Calculated properties

We ran PBE0-D3(BJ)/SMD//B3LYP-D4 on the aqueous oxidation of the Si-B bond of SiH2(OH)-BH3⁻ (a cluster model of boron-doped silicon) by H2O2 with F⁻ (concerted oxidation pathway, 3 extra explicit waters, 1 mol L⁻¹ pre-associated etchant) (remark: this method missed its lab check; continuum solvation is poor at so high a charge) and found that its Gibbs energy barrier at 25 °C (largest rise from the reactants or any minimum reached first) is 125.6 kJ/mol and its log10 of the Eyring rate per bond in s⁻¹ (25 °C, 1 mol/L of preassociated etchant) is -9.2. We ran HSE06 ΔSCF on r2SCAN geometries on a Ga atom (with a share of the trapped electrons; neighbours O at 1.92, 1.92 and 1.99 Å; nearest metal Zn at 2.44 Å; 1.73 Å from the defect) at an O vacancy holding one H (charge -1; as H on metal; the missing O was bonded to 2 In and 1 Ga; nearest metals Zn at 1.6 Å, Ga at 1.7 Å, In at 2.3 Å, In at 2.5 Å and In at 3.7 Å) in In-Ga-Zn oxide (amorphous, 1:2:1 metal atomic ratio) (remark: not checked against measurements; a learned potential made the glass; metals trap two of the electrons, and in HSE06 such forms are almost never as stable as charge +1; without the cell's charged background, about 0.2 eV higher per unit of positive charge) and found that its core-level Ga 2p binding-energy shift (relative to its element's mean in the defect-free film) is -0.75 eV. We ran DFT-r2SCAN on interstitial Si atom at the C-type core of the Frank partial of vacancy character in hexagonal silicon carbide in P6$_3$mc, #186 (polytype 4H, Burgers vector b = 1/4[0001], line sense ⟨11-20⟩, fault lying in (0001), best core structure located, defects 12.3 Å apart along the core) (remark: not checked against measurements) and found that its transition level above the bulk valence band (+2/+1, at the core) is 0.71 eV, its transition level above the bulk valence band (+1/0, at the core) is 1.35 eV, its transition level above the bulk valence band (+3/+2, in the bulk) is 0.53 eV and its transition level above the bulk valence band (+2/0, in the bulk) is 1.81 eV. We ran DFT-HSE06 on a Cu$_{\mathrm{Hf}}$ center in zircon-type hafnium silicate (Δμ$_i$ = 0 for all elements, relative to the elemental phases) (remark: a hybrid suits this metal reservoir poorly; not checked against measurements) and found that its formation energy with Fermi level in mid gap is 9.54 eV, its most stable charge with Fermi level in mid gap is -2 e, its formation energy with Fermi level at valence band top (charge +1) is 13.10 eV, its formation energy with Fermi level at valence band top (charge -1) is 15.22 eV, its formation energy with Fermi level at valence band top (charge -2) is 16.79 eV and its formation energy with Fermi level at valence band top (charge -3) is 22.10 eV. When a Tc$_{\mathrm{Si}}$ center in α-quartz silica (spin state with total moment 2 μB for defect charge +1 and 1 μB for defect charge 0) is calculated with DFT-r2SCAN (remark: the spin is unsure; such barriers missed their lab check, and real ones can be far lower), the Marcus capture barrier (electron capture at charge +1) is 1.45 eV, the classical capture barrier from the configuration-coordinate curves (hole capture at charge 0) is 0.83 eV and the Marcus capture barrier (hole capture at charge 0) is 0.57 eV. We ran DFT (LDA) on SrZrO$_3$ perovskite (2 In_Zr + 1 O vacancy per 8 f.u.) (most stable configuration found, fully relaxed, Pm symmetry, pseudocubic a ≤ b ≤ c, clamped single-domain values at 0 K) (remark: the same calculation in r2SCAN+rVV10 missed its lab check) and found that its lowest principal static permittivity is 23.1, its middle principal static permittivity is 25.9 and its highest principal static permittivity is 30.0. When a surface Hf atom (bonded to 6 O and H; 1.4 Å below the adsorbate-free surface's top heavy atom) beside intact adsorbed SiH2(NHtBu)2 on clean m-HfO$_2$($\bar{1}$11) (θ = 0.76 nm⁻²) is calculated with r2SCAN ΔSCF on r2SCAN+rVV10 geometries (remark: its lab check passed, but had no case like this; its calibration, in a metal, may not carry over; at best metastable, as a reacted form is lower; less sure for a transition metal in a compound), the core-level Hf 4f7/2 binding energy (from the vacuum level of the adsorbate-free surface, calibrated to one measured line) is 21.61 eV. When the reaction W(CH3)6(g) + 3 CH3CH(CH3)OH(g) → W(s) + 3 CH3C(CH3)O(g) + 6 CH4(g) is calculated with rev-vdW-DF2 (remark: this method missed its lab check, putting depositions too far uphill), the electronic reaction energy is -5.04 eV, the reaction free energy with each gas at 1 bar (200 °C) is -8.70 eV, the reaction free energy with each gas at 1 bar (300 °C) is -9.40 eV and the reaction free energy with each gas at 1 bar (400 °C) is -10.08 eV. We ran DFT-r2SCAN on an Au$_{\mathrm{Nb}}$ center in hexagonal niobium diboride in P6/mmm, #191 (remark: not checked against measurements; the ideal crystal is unstable in this method) and found that its solution energy (against bulk Au and bulk Nb) is 5.51 eV. We ran harmonic transition-state theory on optB88-vdW//rev-vdW-DF2 on the reaction Al(EtCp)Cl2* → AlCl2* + (EtCp)* on Al-terminated Ni2Al3(10-11) (remark: the same calculation in rev-vdW-DF2 missed its lab check on barriers) and found that its log10 of the forward rate constant in s⁻¹ (200 °C) is 6.8, its log10 of the forward rate constant in s⁻¹ (300 °C) is 7.7, its log10 of the forward rate constant in s⁻¹ (400 °C) is 8.3, its log10 of the backward rate constant in s⁻¹ (300 °C, per site at unit coverages) is 5.5 and its log10 of the reaction probability per collision from the gas (300 °C) is 0.0. We ran DFT (LDA) on AlGaSe$_2$Te monolayer (α-In$_2$Se$_3$ type, Se-Al-Te-Ga-Se bottom to top) (reversed polarity (4-fold metal at top), cell clamped to the polar one (4-fold metal at bottom)) (remark: not checked against measurements; the polar form is unstable) and found that its electrostatic potential step (vacuum above minus below) is 1.305 V. We ran DFT-r2SCAN on a Ga atom (bonded to 4 O; 3.46 Å from the defect) at an O vacancy (charge +2; the missing O was bonded to 2 In, 1 Ga and 1 Zn; nearest metals In at 2.3 Å, In at 2.6 Å, Zn at 2.7 Å, Ga at 2.7 Å and In at 3.4 Å) in In-Ga-Zn oxide (amorphous, 2:3:1 metal atomic ratio) (remark: not checked against measurements; a learned potential made the glass; without the cell's charged background, about 0.2 eV higher per unit of positive charge; with the core hole its sign may differ) and found that its initial-state Ga 1s binding-energy shift (relative to its element's mean in the defect-free film) is 0.01 eV and its initial-state Ga 1s binding-energy shift (relative to the same atom without the defect) is 0.28 eV. When the ligand transfer F* + Al(CH3)2(OCH3) → OCH3* + AlF(CH3)2, which hands OCH3 to a top La atom (originally bonded to 9 F) on LaF3(0001) (1.33 nm² cell) is calculated with transition-state theory on RPBE//r2SCAN+rVV10 (remark: r2SCAN+rVV10 missed its lab check on barriers; a higher saddle may lie on the way; a lower path may exist; other bonds change too), the log10 of the rate constant of crossing the barrier in s⁻¹ (from the adsorbed state, 150 °C) is -0.5, the log10 of the rate constant of crossing the barrier in s⁻¹ (from the adsorbed state, 250 °C) is 1.9 and the log10 of the rate constant of crossing the barrier in s⁻¹ (from the adsorbed state, 350 °C) is 3.6. When the second intermediate in the aqueous cleavage of the Si-O bond of Si(C(CH3)3)(OH)2-OSiH3 (a cluster model of a low-k film or a silane's monolayer) by H3PO4 (3 further explicit waters, etchant at 1 mol/L, associative path; at this point: adduct) is calculated with ωB97M-V/SMD//B3LYP-D4, the Si-O Wiberg bond order (bond to the leaving group) is 0.42, the intrinsic atomic orbital charge on the central Si is 1.76 e and the intrinsic atomic orbital charge on the leaving O is -0.84 e. When a Zn atom (bonded to 4 O at 1.86 to 2.10 Å) in amorphous Ga-Zn oxide (Ga:Zn = 2:1) (defect-free, quenched sample 3) is calculated with HSE06 on r2SCAN geometries (remark: such values missed their lab check; a learned potential made the glass), the quadrupole coupling C_Q of ⁶⁷Zn is -31.4 MHz. When Zn$_2$SnO$_4$ (P$_{4122}$) with Ta replacing 25% of the Sn atoms, i.e. 3.1×10²¹ Ta atoms per cm³ (periodically repeated neutral dopants, lattice constants fixed at the undoped r2SCAN values, no SOC) is calculated with HSE06 on r2SCAN geometries (remark: this method missed its lab check), the rise of the absorption edge (undoped host with as many electrons in rigid bands) is 1.940 eV, the optical effective mass (undoped host with as many electrons in rigid bands) is 0.567 m_e and the unscreened plasma energy (undoped host with as many electrons in rigid bands) is 2.74 eV. We ran BEEF-vdW on rev-vdW-DF2 geometries on an ordered monolayer of the amine C4H11N (R-NH2 → RNH2*, R = butyl) on clean monoclinic ZrO$_2$(001) (coverage 3.73 molecules nm⁻², 1 per surface cell) (remark: not checked against measurements; the surface may rebuild to a lower form) and found that its reaction energy per molecule (from the uncoated surface and the gas, negative if favourable) is -1.24 eV. We ran optB88-vdW//rev-vdW-DF2 on the reaction AlH2Cl* → AlHCl* + H* on Al/Cu-terminated θ-CuAl2(101) (remark: this method puts whole depositions too far uphill) and found that its reaction energy (each species adsorbed separately) is -0.10 eV. We ran binary-encounter-Bethe (BEB) theory on G0W0 levels//ωB97X-D3(BJ) on gaseous GaMe2(iBu) (name: isobutyldimethylgallium) (remark: not checked against measurements) and found that its electron energy at the peak of the ionization cross section is 72 eV. When an O atom (bonded to 2 Ga and 1 Zn; 2.91 Å from the defect) at an O vacancy with one H 2.2 Å away (charge -1; as H on metal; the missing O was bonded to 2 Ga and 1 Zn; the metals nearest to the vacant site are Ga at 1.4 Å, Ga at 1.6 Å, Zn at 2.4 Å, Ga at 2.7 Å and Zn at 3.1 Å) in Ga-Zn-O in the amorphous phase (Ga:Zn at. ratio 5:1) is calculated with LAK on r2SCAN geometries (remark: such values missed their lab check; a learned potential made the glass; metals trap two of the electrons), the quadrupole coupling C_Q of ¹⁷O is 4.58 MHz. When the As-for-Si substitution at an undercoordinated Si site (three Si–N back bonds, one dangling bond) near the interface in SiO$_2$-capped Si$_3$N$_4$ (in the amorphous Si$_3$N$_4$, 6.8 Å away from interface 1) is calculated with TASK (remark: one site in one model; a metastable level in HSE06; the same calculation in HSE06 missed its lab check), the transition level above valence band of amorphous Si3N4 (0/-1) is 2.58 eV and the transition level above valence band of amorphous Si3N4 (-1/-2) is 2.66 eV. We ran PBEsol on r2SCAN+rVV10 geometries on a free-standing Hf$_{0.5}$Zr$_{0.5}$O$_2$ slab (parent phase: monoclinic P21/c, orientation: (111), cation layers: 6) (Hf and Zr alternating by plane, bare surfaces, substitutional La on Hf (2) and O vacancies (1) per 49 Å² cell, dopants in the middle of the film) (remark: not checked against measurements) and found that its solution energy (taking up hexagonal La2O3 and giving off monoclinic HfO2) is 0.780 eV per La and its magnitude of the change on doping in the vacuum-level step is 0.47 eV. We ran DFT-HSE06 on a Mn$_{\mathrm{Al}}$ center in 2H-aluminum nitride (charge 0, spin 2, about C3v symmetry, nucleus: N with 3 Al at 1.86 to 1.89 Å and 1 Mn at 1.99 Å, 1.99 Å from the atom with the most spin, mean of 3 alike) and found that its isotropic ¹⁴N hyperfine coupling a is 1.75 MHz, its axial ¹⁴N hyperfine coupling b (A∥ = a + 2b) is -0.68 MHz, its quadrupole coupling eQVzz/h of ¹⁴N is 0.60 MHz, its field-gradient asymmetry η is 0.03, its net spin on the atom (in its Voronoi cell) is 0.062 electrons and its net s spin on the atom (in its PAW sphere) is 0.002 electrons. When one impact of a neutral 25 eV He atom on structurally rearranged amorphous Si$_3$N$_4$ surface bearing NH$_2$ and NH groups (incidence along the surface normal, lateral distance 1.12 Å to the N atom 4.2 Å below the top and 0.41 Å to the Si atom 5.2 Å below the top, slab temperature 0 K) is calculated with r2SCAN molecular dynamics (remark: the pseudopotentials make the closest collision's repulsion too low; one trajectory, not a mean; a learned potential made the glass), the greatest depth of the He (below the host's highest atom, negative above it) is 4.57 Å, the closest approach of the projectile to any H atom is 0.99 Å, the closest approach of the projectile to any N atom is 1.24 Å, the closest approach of the projectile to any Si atom is 0.92 Å, the greatest recoil energy of any of the slab's Si atoms is 2.88 eV and the greatest recoil energy of any of the slab's N atoms is 1.47 eV. We ran r2SCAN ΔSCF on r2SCAN+rVV10 geometries on a surface Al atom (bonded to 5 O, and to O of the adsorbate; 0.2 Å below the adsorbate-free surface's top heavy atom) beside intact adsorbed EtOH on bare α-Al2O3(1-102) (coverage 0.82 per nm²) (remark: its calibration, in a metal, may not carry over) and found that its core-level Al 2p3/2 binding energy (from the vacuum level of the adsorbate-free surface, calibrated to one measured line) is 79.30 eV. When wurtzite GaN with Mg on 8.33% of the cation sites and Zr on 8.33% of the cation sites ((0001) film at -2% biaxial strain, one quasi-random Ga40Mg4Zr4N48 cell, lowest unconstrained path found for polarization reversal in 48 formula units) is calculated with DFT-PBEsol (remark: not checked against measurements), the switching barrier is 104.9 meV per formula unit. We ran ωB97M-V/SMD//B3LYP-D4 on the breaking of the Si–H bond in SiH(OH)$_2$-H by aqueous OH⁻ (associative pathway, 3 additional explicit waters, etchant concentration 1 mol/L) (remark: this method missed its lab check) and found that its Gibbs energy of the reactant complex relative to the separated reactants (25 °C) is -6.6 kJ/mol, its Gibbs energy of the first transition state relative to the separated reactants (Si-O forms, 25 °C) is 39.2 kJ/mol, its Gibbs energy of the first intermediate relative to the separated reactants (adduct, 25 °C) is 1.4 kJ/mol, its Gibbs energy of the second transition state relative to the separated reactants (Si-H breaks, 25 °C) is 31.4 kJ/mol, its Gibbs energy of the second intermediate relative to the separated reactants (with the bond broken and a new group on the center, 25 °C) is -0.7 kJ/mol and its Gibbs energy of the third transition state relative to the separated reactants (H transfer, 25 °C) is 4.4 kJ/mol. We ran LAK on r2SCAN geometries on a Ga atom (with a share of the trapped electrons; neighbours O at 1.89, 1.91 and 1.94 Å; nearest metal Ga at 2.47 Å; 2.8 Å from the defect) at interstitial H (charge -1; as a hydroxyl; nearest metals Ga at 2.6 Å, In at 2.7 Å, Ga at 2.8 Å, Ga at 3.1 Å and Ga at 3.2 Å) in In-Ga-O in the amorphous phase (In:Ga at. ratio 1:5) (remark: such values missed their lab check; a learned potential made the glass; metals trap two of the electrons, and in HSE06 such forms are almost never as stable as charge +1; includes a lasting rearrangement of the glass) and found that its quadrupole coupling C_Q of ⁷¹Ga is 18.8 MHz and its field-gradient asymmetry η is 0.86. When initially bare Mo(211), after adsorbing 1.0 Br per nm² (0.97 nm² cell) is calculated with r2SCAN+rVV10 (remark: r2SCAN+rVV10's magnetism here may be an artefact; this method missed its lab check on level shifts), the work function is 4.36 eV and the change in work function from the unmodified surface is 0.16 eV. When MoCl$_5$* → MoCl$_4$* + Cl* on I-precovered, Si-terminated tetragonal MoSi$_2$(112) (5.6 I/nm²) (supercell area of 1.24 nm²) is calculated with harmonic transition-state theory on rev-vdW-DF2 (remark: this method missed its lab check on clean surfaces' barriers; the surface itself rearranges; the layer rearranges into a higher form than its reference, and a lower one may exist; the search may have missed a lower arrangement of the layer; any barrier to entering the layer is left out), the log10 of the reaction probability per collision from the gas (300 °C, if the layer doesn't block it) is 0.0. We ran rev-vdW-DF2 on SnSSe on HfSe$_2$ with the Se plane at the interface (Se-Sn-S upward), AbC AbC stacking (atomic planes listed from the bottom, A/B/C for anions, layers strained to share one in-plane unit cell) (remark: not checked against measurements; sensitive to the choice of valence shells) and found that its interlayer spacing between the facing atomic planes is 3.034 Å. When a Be$_{\mathrm{La}}$ center in hexagonal lanthana is calculated with DFT-HSE06 (remark: not checked against measurements), the highest stable charge is 3 e and the lowest stable charge is -1 e.